DFT results

- [Sn(C6H5O7)(OH)2(H2O)]⁻(aq), octahedral, singlet, ligand bound by 1 alcohol O and 2 carboxyl O, protonated at carboxyl O; ligand, in any protonation state: citrate: ωB97M-V/SMD//B3LYP-D4 with no outer waters IAO charge on Sn 1.96 e, IAO charge on the citrate ligand -2.04 e, average intrinsic atomic orbital (IAO) charge per OH ligand -0.55 e, IAO-derived charge of the aquo ligand 0.19 e, IAO partial charge of the most positively charged hydrogen atom 0.445 e